Computed values

* Sc₃Se₂S₂ (C2/m): optB88-vdW mean density of states in a window of roughly ±0.2 eV centred on E_F 0.311 states/eV per atom
* CaSnO3 (C2/m): DFT-r2SCAN unit cell dimension a 12.86 Å, b-axis length 3.272 Å, unit-cell parameter c 6.947 Å, crystallographic density D_x 4.994 g cm⁻³, avg. NN distance r_NN 2.048 Å, angle β between the conventional lattice vectors a and c 109.8 degrees [observed: CaSnO3 (perovskite type, Pnma): density = 5.572 g/cm³ (X-ray cell volume)]
* PtPd₃ (P6̄m2): DFT-PBEsol phonon-limited basal-plane resistivity at room temperature 13.34 micro-ohm cm, c-axis ρ_e-ph at room temperature 29.15 micro-ohm cm, electron-phonon coupling constant λ 0.450, mean free path l_e of conduction electrons at room temperature 4.082 nm
* Mo₂PtNi (Pmm2): RPA@r²SCAN heat of formation -0.2 eV/atom
* Cu2AgB (R3m), on the lattice of Pd2AgB: DFT-PBEsol mean density of states in a window of roughly ±0.2 eV centred on E_F 0.345 states/eV per atom, ⟨v_F⟩ 6.547 10⁵ m/s, direction-averaged Drude plasma frequency 6.296 eV, Drude plasma frequency for light polarized in the basal plane 6.365 eV, Drude plasma energy ħω_p along the c axis 6.155 eV, direction-averaged ρλ 10.35 10⁻¹⁶ Ω m²
* LuAgOS (Cmme): SevenNet-0 (machine-learned potential) (remark: without LO-TO splitting) highest-frequency Γ mode without LO–TO splitting 530 cm-1
* Na₂LiSbS₄ (P4̄2m): DFT-r2SCAN (remark: doubtful) hole conductivity effective mass (directional harmonic mean) 3.844 m0
* MgZn₃S₂Se₂ (Pm): MGGAC calculated direct gap E_g,dir 3.084 eV
* Al₃BP₄ (Amm2): DFT-r2SCAN crystallographic density D_x 2.450 g cm⁻³, avg. NN distance r_NN 2.187 Å, unit cell dimension a 3.700 Å, b-axis length 7.448 Å, unit-cell parameter c 10.61 Å, average Al-site bond length (4 nearest neighbors) 2.341 Å
* ScPdCuGe₂ (I4̄m2): r²SCAN+D3(BJ)-ATM V/N 16 Å³/atom
* Ba₃SnS₄ (Pmm2), at 6 GPa: HSE12s+SOC calculated band gap E_g 1.3 eV
* LaAgTe (P4/nmm): DFT-PBEsol mean density of states in a window of roughly ±0.2 eV centred on E_F 0.266 states/eV per atom, G_H 9.89 GPa, Young's modulus E in the Hill approximation 28.07 GPa, C11 77.97 GPa, C12 57.02 GPa, C13 45.56 GPa
* Cs₂TaOBrCl₄ (I4mm): MACE-MPA-0 (machine-learned potential) heat of formation -2.0 eV/atom
* Rb₂SrCd₂O₄ (C2/m), on the lattice of Rb2BaCd2O4: DFT-r2SCAN (remark: without LO-TO splitting) highest-frequency Γ mode without LO–TO splitting 458 cm-1
* Ga₃AlPAs₃ (Pmm2), +0.75% uniaxial strain along [010]: DFT-r2SCAN V/N 22 Å³/atom
* Ti2B (R-3m): DFT-r2SCAN heat of formation -0.3 eV/atom